| formula | symmetry | system | theory | remark | result |
|---|---|---|---|---|---|
| Al3P2Sb | P-4m2 | - | r2SCAN0 | - | calculated bandgap energy 2.06 eV |
| Sc2AuIn | P4/mmm, #123 | pressurized to 0.5 GPa | DFT (r2SCAN) | doubtful | avg. Fermi velocity v_F 3.828 10⁵ m/s |
| BiCuSeO | P4/nmm, #129 | pressurized to 6 GPa | DFT (PBEsol) | - | cell volume per atom 15.9 Å³/atom |
| Ni2AgIn3 | Cmmm | - | DFT (PBEsol) | - | v_L (polycrystal) 4.329 km/s; polycrystalline shear wave velocity 2.238 km/s; Debye temperature derived from elastic moduli 282.8 K |
| BaInGe | Pnma, #62 | - | DFT (PBEsol) | - | D(E) averaged from about 0.4 eV below to about 0.4 eV above E_F 0.342 states/eV per atom |
| RbYIn2Br6 | R3, #146 | cell parameters taken from RbYIn2Cl6 | DFT (PBEsol) | - | lowest zone-center optical phonon frequency (negative if imaginary) 33.48 cm-1; average high-frequency dielectric constant 4.493; static refractive index n(0) averaged over directions 2.120 |
| Ti6P | P-31m, #162 | - | hybrid DFT (HSE06) | - | cell volume per atom 17.5 Å³/atom |
| SrScInO4 | Cmc21, #36 | - | DFT (r2SCAN) | - | average distance from In to its 6 nearest neighbors 2.216 Å |
| MgTiCuZn | F-43m, #216 | under biaxial strain of +2% in the (110) plane | hybrid DFT (HSE06) | - | lowest zone-center optical phonon frequency (negative if imaginary) 109.5 cm-1 |
| Cs2PdCuCl6 | I4/mmm, #139 | - | DFT (PBEsol) | - | formation energy from the elements -1.20 eV atom⁻¹ |
| Cu3Ag | I4/mmm, #139 | cell parameters taken from Pd3Ag | DFT (r2SCAN) | - | ρ_0λ along c 8.034 10⁻¹⁶ Ω m² |
| TiTaW6 | Amm2 | - | AM05 | - | D(E) averaged from about 0.2 eV below to about 0.2 eV above E_F 0.572 states/eV per atom |